According to HSE06, the (001) surface of CdGa₂SnO₆ (cadmium gallium tin oxide) (space group C2/c) (film thickness 11.1 Å) has a mean distance to the nearest neighbour of 1.868 Å, a distance between the film's outermost nuclei of 10.33 Å and a shortest distance between two atoms of 1.714 Å.
At the LDA level, the (100) surface of CaNi₄Sb₂ (calcium nickel antimonide) (space group I4/mcm) (film thickness 7.6 Å) (remark: doubtful: it includes the strain energy of another functional's geometry) shows a surface energy of 1.5 J/m².
According to MACE-MPA-0+D3(BJ) (machine-learned potential), Ga₈TeSe₃S₄ (space group Cm) has a bulk modulus of 37 GPa.
According to r2SCAN+rVV10, Rb₂MgI₄ (rubidium magnesium iodide) (space group I4/mmm) has a formation energy of -1.7 eV per atom.
At the PBEsol level, intermetallic MnAu₄Ag (space group P4/mmm) (remark: not the ground state) shows a density of states within about 0.2 eV of the Fermi level of 0.382 states/eV per atom, a spin polarisation near the Fermi level of -22.38 % and a largest spin moment on one atom of 3.997 μB.
At the HSE06 level, a (10-11)-oriented hexagonal iron monogermanide surface (film thickness 10.6 Å) (remark: doubtful: it includes the strain energy of another functional's geometry) shows a surface energy of 1.8 J/m².
According to PBEsol, Y2Fe2In (space group P2/m) has a bulk modulus of 88 GPa.
At the MVS level, SrV3O7 (space group Pmmn) shows a largest spin moment on one atom of 1.011 μB.